Simulation summary

[r2SCAN+rVV10 with HSE06 band edges] F-43m ZnTe(100) on Fm-3m KCl(100), fit 2: VBO (ZnTe relative to KCl) = 3.34 eV, CBO (ZnTe relative to KCl) = -1.22 eV
[r2SCAN+rVV10 with HSE06 band edges] α-Ge3N4 (10-10)/orthorhombic BaH2 (100) heterostructure: VBO (Ge3N4 relative to BaH2) = -0.155 eV
[r2SCAN+rVV10 with HSE06 band edges] rhombohedral RbTmS2 (0001)/hexagonal MoTe2 (0001) heterostructure (remark: 4f levels left out): VBO (RbTmS2 relative to MoTe2) = 0.705 eV, CBO (RbTmS2 relative to MoTe2) = 2.68 eV
[r2SCAN+rVV10 with HSE06 band edges] trirutile MgSb2O6 (101)/trigonal SiO2 (10-10) heterostructure: VBO (MgSb2O6 relative to SiO2) = 0.576 eV, CBO (MgSb2O6 relative to SiO2) = -4.02 eV
[r2SCAN+rVV10 with HSE06 band edges] rhombohedral Bi2Se3 (0001)/orthorhombic Ba2ZnSb2 (110) heterostructure: VBO (Bi2Se3 relative to Ba2ZnSb2) = -1.38 eV, CBO (Bi2Se3 relative to Ba2ZnSb2) = -1.77 eV
[r2SCAN+rVV10 with HSE06 band edges] P63cm YInO3(10-10) on F-43m InAs(100): VBO (YInO3 relative to InAs) = -2.66 eV, CBO (YInO3 relative to InAs) = 0.621 eV
[r2SCAN+rVV10 with HSE06 band edges] cubic CsPbCl3 (100)/kesterite Cu2ZnSnS4 (100) heterostructure: VBO (CsPbCl3 relative to Cu2ZnSnS4) = 0.539 eV, CBO (CsPbCl3 relative to Cu2ZnSnS4) = 0.762 eV
[r2SCAN+rVV10 with HSE06 band edges] monoclinic PbTi3O7 (001)/tetragonal SrTiN2 (001) heterostructure: VBO (PbTi3O7 relative to SrTiN2) = -1.41 eV, CBO (PbTi3O7 relative to SrTiN2) = -0.0440 eV